First-principles data

* BeLaSiSb in P4/nmm: r2SCAN+rVV10 E_f -0.58 eV atom⁻¹
* LiLa2RhO6 in P21/c, double counting: following, kelvin: 600: PBEsol+DMFT at 600 K magnetic-ion PDOS normalized to the total DOS at the poorer DMFT gap edge (0 when the gap is absent or determined by a wide band) 0.0 %
* SnNiCu₂S₅ in R3m: DFT-r2SCAN density 4.61 g cm⁻³, cohesive energy per atom 3.73 eV atom⁻¹, electronic DOS g(E_F) 0.374 per eV per atom
* Re₂NaO₆ in Fm3̄m: DFT-r2SCAN density 7.48 g cm⁻³, cohesive energy per atom 5.53 eV atom⁻¹, electronic DOS g(E_F) 0.25 per eV per atom